First-principles data

| Formula | Space group | Case | Functional | Remark | Result |
|---|---|---|---|---|---|
| amorphous In-Ga-O with In:Ga = 1:5 | - | O atom (bonded to 3 Ga; to 2 Ga without the defect; 3.96 Å from the defect) at interstitial H (charge +1; as a hydroxyl; nearest metals Ga at 2.4 Å, Ga at 2.5 Å, Ga at 2.9 Å, In at 3.0 Å and Ga at 3.1 Å) | LAK on r2SCAN geometries | such values missed their lab check; a learned potential made the glass; includes a lasting rearrangement of the glass | oxygen-17 quadrupolar coupling C_Q 5.01 MHz |
| the fourth transition state in the aqueous cleavage of the Si-O bond of Si(NH2)2(OH)-OSiH3 (a cluster model of silicon oxynitride) by HF with HCl | - | 3 further explicit waters, etchant at 1 mol/L, its parts already together, associative path; at this point: Si-O forms | B3LYP-D4/C-PCM | - | Si-O bond distance (bond to the leaving group) 1.654 angstrom; magnitude of the imaginary vibrational frequency 70 cm^-1; length of the partially formed Si-O bond 2.903 angstrom; bond angle between the attacking and departing groups 175 deg |
| OH⁻-induced splitting of the Si–N bond of the water-solvated silicon nitride cluster SiF₃-N(SiH₃)₂ | - | extra explicit waters: 2, etchant: 1 M, mechanism: associative | LC-ωPBE-D3(BJ)/SMD//B3LYP-D4 | this method missed its lab check | free energy of the pre-reaction complex with respect to the isolated reactants at 25 °C 37.3 kJ/mol; ΔGIM relative to the sum of the isolated reactants (adduct intermediate, T = 25 °C) -86.3 kJ/mol; ΔG_TS2 (Si-N breaking + 2 H transfers, T = 25 °C, relative to the free reactants) -11.3 kJ/mol; Gibbs energy ΔG of the post-reactive complex relative to the reactants at infinite separation (25 °C) -103.2 kJ/mol |
| amorphous Ta2O5 between TiN(001) electrodes | - | mean line of the regular Ta atoms 3 to 5.5 Å from the metal in the amorphous Ta2O5 in a stack | PBEsol on r2SCAN geometries | one small model of the interface | SD of the initial-state Ta 4f CLS over atomic sites 0.30 eV |
| alpha-Al₂O₃ | - | nearest-neighbor Zn_Al–C_O pair, charge +2, spin 1/2, about C1 symmetry, nucleus: Al with 5 O at 1.84 to 1.99 Å and 1 C at 2.18 Å, 2.18 Å from the atom with the most spin | r2SCAN on HSE06 geometries | - | ²⁷Al quadrupolar coupling constant 4.96 MHz; ∫(ρ↑ − ρ↓) dV over the atom's Voronoi cell 0.025 electrons |
| elementary step Si₂H₆* → 2 SiH₃* on a Mo₃Si(110) slab with Si termination and 3.7 N(CH₃)₂/nm² precoverage | - | surface cell area 1.35 nm² | harmonic transition-state theory on RPBE//rev-vdW-DF2 | the layer rearranges into a higher form than its reference, and a lower one may exist; the search may have missed a lower arrangement of the layer | base-10 logarithm of the per-site reverse rate constant in s⁻¹ at 300 °C and unit coverages 13.1; log10 of the reactive sticking coefficient at 300 °C, neglecting site blocking by the layer -8.5 |
| amorphous In2O3 | - | O atom (bonded to 4 In at 2.15 to 2.36 Å), defect-free, quenched sample 5 | DFT (r2SCAN) | such values missed their lab check; a learned potential made the glass | oxygen-17 quadrupolar coupling C_Q 1.14 MHz; asymmetry parameter of the nuclear quadrupole interaction 0.76 |
| cation-anion co-doped m-ZrO₂ (P21/c), La on 6.25% of cation sites, H on 3.12% of anion sites | - | cell and ions relaxed to zero stress, single Zr₃₀La₂O₆₂H₂ SQS cell | HSE06 on r2SCAN+rVV10 geometries | not checked against measurements | computed band-gap energy (counting any defect levels) 5.29 eV |
| (111) face of bare nickel | - | ordered monolayer of the phosphonic acid C11H25O4P (R-PO(OH)2 → RPO3H* + ½ H2, R = 11-hydroxyundecyl), 4.81 molecules/nm², 1 per cell | rev-vdW-DF2 | not checked against measurements | energy change per molecule on reaction of the gas with the uncoated surface (negative if energy is released) -2.42 eV; ΔE_rxn per unit area (vs uncoated surface + gas, negative if exothermic) -11.6 eV/nm²; substrate workfunction (WF) before SAM deposition 5.36 eV |
| otherwise clean AlAs(110) | - | reaction Cl* + H* → HCl(g) (recombinative desorption) at two bonded surface atoms (Al-Cl and As-H), 1.36 nm² cell | transition-state theory on RPBE//r2SCAN+rVV10 | r2SCAN+rVV10 missed its lab check on barriers | log₁₀[k(400 °C)/s⁻¹] for the barrier-crossing step 3.0; log₁₀[k(550 °C)/s⁻¹] for the barrier-crossing step 4.9; log₁₀[k(700 °C)/s⁻¹] for the barrier-crossing step 6.2 |
| clean TiN(100) | - | surface Ti atom (bonded to 5 N, and to Cl of the adsorbate; 0.1 Å below the adsorbate-free surface's top heavy atom; one of 2 alike) beside reacted SiMe2Cl2 (split into C2H6ClSi (on Ti) and Cl (on Ti)), at a coverage of 0.86/nm² | RPBE ΔSCF on r2SCAN+rVV10 geometries | its lab check passed, but had no case like this; other products may be lower | Ti 2p3/2 CLS relative to the substrate component 0.20 eV |
| MgO | Fm-3m | vanadium (V, which isn't a vacancy) on Mg's site, in its lowest form at each charge | DD-r2SCAN | the supercell may bias an open shell's anisotropy; not checked against measurements | min. slope of formation energy vs. (001) biaxial tensile strain across orientational variants of the defect, q = +2, EF = VBM -37 meV/%; biaxial strain coefficient of the defect formation energy ((001) plane, tensile positive), highest value over all orientations, charge state +2, Fermi energy at the valence-band edge -20 meV/%; minimum ∂E_form/∂ε over orientations, uniaxial tension along [110] with lateral relaxation, charge state +2, Fermi level at Ev -17 meV/%; formation energy change per unit tensile strain under [110] uniaxial stress, highest value over orientations, q = +2, EF at the valence band maximum -10 meV/% |
| CH₃CO on O-precovered Rh(111) (11.9 O/nm²) | - | surface cell area 1.01 nm² | r2SCAN+rVV10//rev-vdW-DF2 | the same calculation in rev-vdW-DF2 missed its lab check on clean surfaces; the slab's lower magnetic state isn't used | formation energy taking CH₄(g), H₂O(g) and H₂(g) as reference states 2.36 eV; ΔE_ads relative to the clean surface (positive = weaker adsorption) 0.82 eV |
| rutile SnO₂ | - | point defect Co_Sn, most stable configuration of each charge state | hybrid DFT (HSE06) | the supercell may bias an open shell's anisotropy; not checked against measurements | Fermi level above EV at which the stable charge state changes between 0 and -1, for a hydrostatic volume change of -1.5% 1.244 eV; Fermi level above EV at which the stable charge state changes between 0 and -1, for a hydrostatic volume change of +1.5% 0.983 eV; (0/-1) charge transition level above the VBM at -2% biaxial strain in the (001) plane 1.330 eV; (0/-1) charge transition level above the VBM at +2% biaxial strain in the (001) plane 0.924 eV; thermodynamic transition level ε(0/-1) relative to the valence band maximum, uniaxial stress along [100] giving -1% strain 1.134 eV; thermodynamic transition level ε(0/-1) relative to the valence band maximum, uniaxial stress along [100] giving +1% strain 1.091 eV |
| wurtzite GaN | P63mc | Sn on Ga's site next to interstitial H, net spin 1 μB at charge +1 and 0 μB at charge 0, in a metastable form at charge +1 | hybrid DFT (HSE06) | one charge is never the lowest (negative U) | (0/+) donor level above the valence band 1.14 eV; (0/+) donor level below the conduction band 2.07 eV |
| oxygen vacancy near the a-La₂O₃/a-SiO₂ interface | - | within a-La₂O₃, 4.1 Å beyond interface 1, first shell of 4 La | hybrid DFT (HSE06) | one site in one model; a lower electronic state wasn't relaxed; a nearby site is lower; a lower state of another sort isn't counted; not converged with the cell's size; a lower structure may be missing; this method missed its lab check | disproportionation energy U_eff for 2 D^q → D^(q+1) + D^(q−1), q = +1 0.80 eV |
| cubic Y2O3 | Ia-3 | Al on Y's site next to Ge on Y's site, charge +1, on the Y site with 6 O at 2.28 Å and the Y site with 6 O at 2.25 to 2.33 Å, atom: Ge with 4 O at 1.78 to 1.83 Å, part of the defect | HSE06 ΔSCF on r2SCAN geometries | such values missed their lab check | Ge 2p binding energy minus that of germanium substituting for yttrium in charge state +1 -0.19 eV |
| oxygen vacancy near the interface between amorphous Al₂O₃ and SnO(001) | - | interface 2, 0.8 Å into a-Al₂O₃, site CN = 2 (Al), εF at VBM of SnO, μ set by the O₂ molecule | r2SCAN+rVV10 | one site in one model; not checked against measurements | defect formation energy in charge state +1 6.48 eV; defect formation energy in charge state 0 5.99 eV |
| encounter complex in the gas-phase protolytic reaction of Hf(NH₂)₂Cl₂ with NH₃ yielding Hf(NH₂)₃Cl and HCl | - | in the singlet electronic state | ωB97X-D3(BJ) | - | separation of the hydrogen and chlorine atoms between which the reaction forms a bond 3.14 angstrom; Mayer bond order of the H–Cl bond formed in the reaction 0.00 |
| gaseous FeOCl2 | - | name: dichlorooxoiron | binary-encounter-Bethe (BEB) theory on G0W0 levels//ωB97X-D3(BJ) | not checked against measurements | maximum of the total ionization cross section σ_ion(E) for electron collisions 11.1 Å²; electron energy at the ionization cross section maximum 83 eV |
| elementary step CH₃Cl* → CH₃* + Cl* on the Al/Cu-terminated η2-CuAl(001) surface, with cell axes ordered b < c < a | - | - | optB88-vdW//rev-vdW-DF2 | the same calculation in rev-vdW-DF2 missed its lab check | activation energy (Ea) relative to the adsorbed reactant state 0.43 eV; ETS relative to the gas-phase reactant -0.05 eV |
| perovskite-phase CaTiO₃ with 1 zinc and 2 niobium co-substituted for titanium in every 8 formula units | - | most favorable arrangement found, P1 symmetry, no external stress | r2SCAN+rVV10 | not checked against measurements | mean Ca–X distance (X = bonded atom) 2.451 angstrom; shortest Ca–X bond (X = any bonded atom) 2.274 angstrom; ECN of Ca 7.3; maximum calcium offset with respect to its site in the ideal structure 0.33 angstrom; mean Ti–X distance (X = bonded atom) 1.955 angstrom; shortest Ti–X bond (X = any bonded atom) 1.848 angstrom |
| the reactant complex of the gas-phase protolysis W(NH2)3Br2 + NH3 → W(NH2)4Br + HBr | - | doublet | r2SCAN-D4//ωB97X-D3(BJ) | not checked against measurements; strong spin-orbit coupling is left out | enthalpy change from the free reactants at 298 K -62.0 kJ/mol |
| surface SiH₃N(CH₃)₂ splitting into N(CH₃)₂ and SiH₃, all adsorbed, on Co/Si-terminated CoSi(100) precovered with 3.4 CO per nm² | - | surface cell area 1.17 nm² | harmonic transition-state theory on rev-vdW-DF2 | this method missed its lab check on clean surfaces' barriers; only an estimate, as no saddle converged; may be too fast, as any rise to the separated fragments isn't counted | log10 of the reactive sticking coefficient at 300 °C, neglecting site blocking by the layer 0.0 |
| a parallel bilayer of GaSe-type AlSe on SnS2 in AbC BccB stacking | - | sites lettered from the bottom, anions in capitals, strained to a common lattice | DFT (LDA) | not checked against measurements | computed band-gap energy 0.65 eV |
| bond scission in SiH₂Cl₂* giving SiH₂Cl* + Cl* on Si-terminated tetragonal WSi₂(112) after adsorption of an additional 14.5 Si atoms nm⁻² | - | surface cell area 1.24 nm² | rev-vdW-DF2 | this method missed its lab check on clean surfaces' barriers; the surface itself rearranges; the layer rearranges into a lower form than its reference; an adsorbed state may be short-lived; the search may have missed a lower arrangement of the layer | activation energy (Ea) relative to the adsorbed reactant state 0.57 eV |
| α-quartz SiO2 | P3221 | N on O's site next to interstitial H, net spin 1 μB at charge -1 and 0 μB at charge -2, in a metastable form at charge -2 | hybrid DFT (HSE06) | one charge is never the lowest (negative U); the pair isn't bound at some charges | (2-/-) double acceptor level above the valence band 6.33 eV; (2-/-) double acceptor level below the conduction band 1.49 eV |
| rock-salt Al₀.₇₅Sc₀.₂₅N co-doped with 8.33 at.% Mg and 8.33 at.% Zr (cation basis) | - | cell and ions relaxed to zero stress, single Al₂₈Sc₁₂Zr₄Mg₄N₄₈ SQS cell | r2SCAN+rVV10 | - | volume per cation 19.20 Å³ |
| β-Si3N4(0001) with 6.0 NH2 and 6.0 NH per nm² | - | O atom (in a molecule with no bond to the surface; bonded to H and C; donating an H bond to O) of intact adsorbed 2,2,6,6-tetramethyl-3,5-heptanedione (enol), coverage 0.67 per nm² | HSE06 ΔSCF on r2SCAN+rVV10 geometries | its lab check passed, but had no case like this | O 1s binding energy (referenced to the vacuum level of the adsorbate-free surface, calibrated to one measured line) 537.62 eV |
| Au_2 on Mo(110)-(2×1)-O (0.5 ML, threefold hollow sites) | - | minimum-energy configuration found, non-reacted with the surface | r2SCAN+rVV10 | this method missed its lab check | energy gain per atom on clustering of isolated adatoms (positive if clustering is favourable) 0.10 eV; detachment energy of one atom to an isolated adatom 0.20 eV; formation energy per atom with respect to bulk metal 0.39 eV; Eb = (E_slab + n E_atom − E_cluster/slab)/n 3.43 eV |
| a shorted capacitor of wurtzite Ga0.67Sc0.33N (0001) between C-ended TaC(111) electrodes | - | 8 cation planes thick, ordered alloy with zigzag chains of the rarer cation, rock-salt TaC strained to fit the film, abrupt single-domain model | LDA on r2SCAN+rVV10 geometries | the same calculation in HSE06 missed its lab check | electron barrier height for polarization directed away from the interface 1.65 eV; Schottky barrier for electrons ΦBn (P toward the contact) 1.91 eV; hole Schottky barrier height with polarization pointing away from the interface 1.46 eV; hole barrier Φh at the interface with positive bound polarization charge 1.20 eV |
| the reaction HI* → H* + I* on Si-terminated PtSi(011) (axes b < a < c) precovered with 6.3 I per nm² | - | 1.58 nm² cell | optB88-vdW//rev-vdW-DF2 | the same calculation in rev-vdW-DF2 missed its lab check on clean surfaces' barriers; the surface itself rearranges; the clean surface's value is doubtful | change in transition-state energy from the clean surface, with both energies relative to the gas 0.96 eV |